DFT results

r2SCAN ΔSCF on r2SCAN+rVV10 geometries predicts that an Al atom (bonded to 3 C, and to 3 O of the surface) of intact adsorbed AlMe3 on clean (0001) face of Al2O3 in the alpha phase (θ = 0.73 nm⁻²) (remark: its lab check passed, but had no case like this; its calibration, in a metal, may not carry over; at best metastable, as a reacted form is lower) has a core-level Al 2p3/2 binding energy (from the vacuum level of the adsorbate-free surface, calibrated to one measured line) of 79.88 eV.